First-principles data

Q: What does HSE06, with r²SCAN's spin-orbit correction give for AgAlTe4Zn2 in I-42m, tetragonal?
A: The calculated photodiode Eg is 1.77 eV.

Task: estimate the HSE06, with r²SCAN's spin-orbit correction result for Ba6BiP3 in Pmn2_1, orthorhombic (wavelength: 355, thickness: 2000, diameter: 50, bias: 3, gap: HSE06, bands: hse06).
Answer: calculated photodiode Eg 1.26 eV

Q: What does HSE06, without spin-orbit coupling give for dysprosium(III) selenide in Pnma, orthorhombic (remark: 4f levels left out)?
A: The calculated photodiode Eg is 0.78 eV.

Task: estimate the HSE06, with r²SCAN's spin-orbit correction result for Bi2S2Se in Pnma, orthorhombic (wavelength: 940, thickness: 800, diameter: 10, bias: 2.8, gap: HSE06, bands: hse06).
Answer: calculated photodiode Eg 1.19 eV

Q: What does HSE06, with r²SCAN's spin-orbit correction give for Ba2ZnO3 in C2/c?
A: The calculated photodiode Eg is 4.41 eV.

Q: What does HSE06, with r²SCAN's spin-orbit correction give for Ba7N6Ti in Pbcn, orthorhombic?
A: The calculated photodiode Eg is 2.07 eV.

Q: What does HSE06, with r²SCAN's spin-orbit correction give for BaCuS3Y in Cmcm, orthorhombic?
A: The calculated photodiode Eg is 2.15 eV.

Task: estimate the HSE06, with r²SCAN's spin-orbit correction result for potassium scandium molybdate in P-3m1, trigonal.
Answer: calculated photodiode Eg 5.17 eV

Q: What does HSE06, without spin-orbit coupling give for orthorhombic ZnSiN2 in Pna21 (wavelength: 248, thickness: 2000, diameter: 80, bias: 5, gap: HSE06, bands: semilocal, electron mobility: 10000) (remark: with an input set by hand)?
A: The calculated photodiode Eg is 4.85 eV.

Q: What does HSE06, with r²SCAN's spin-orbit correction give for SrP2 in P21/c?
A: The calculated photodiode Eg is 1.39 eV.

Task: estimate the HSE06, with r²SCAN's spin-orbit correction result for YInSe3 in Pnma (wavelength: 980, thickness: 1500, diameter: 20, bias: 2, gap: HSE06, bands: hse06).
Answer: calculated photodiode Eg 1.18 eV

Q: What does HSE06, with r²SCAN's spin-orbit correction give for Al2CaSe4 in Cccm, orthorhombic?
A: The calculated photodiode Eg is 3.86 eV.

Task: estimate the HSE06, with r²SCAN's spin-orbit correction result for Ca2Ge3O8 in C2/m.
Answer: calculated photodiode Eg 5.06 eV

Task: estimate the HSE06, with r²SCAN's spin-orbit correction result for cubic perovskite KO3Pa.
Answer: calculated photodiode Eg 4.34 eV

Task: estimate the G0W0 from r²SCAN, without spin-orbit coupling result for brownmillerite-type dicalcium aluminate (wavelength: 193, thickness: 2000, diameter: 80, bias: 5, gap: G0W0, bands: semilocal).
Answer: calculated photodiode Eg 6.40 eV

Q: What does HSE06, with r²SCAN's spin-orbit correction give for AlInS2Se in Cc, monoclinic (wavelength: 193, thickness: 2000, diameter: 80, bias: 5, gap: HSE06, bands: semilocal, electron mobility: 200) (remark: with an input set by hand)?
A: The calculated photodiode Eg is 2.72 eV.